[LAK on r2SCAN geometries] a-InGaZnO4 at a low density of 4.75 g/cm³, O atom (bonded to 1 In, 1 Ga and 1 Zn at 1.83 to 2.09 Å) (the lower in coupling of 2 such), non-defective cell, melt-quench realization 7 (remark: such values missed their lab check; a learned potential made the glass): ¹⁷O quadrupolar coupling constant C_Q = 3.64 MHz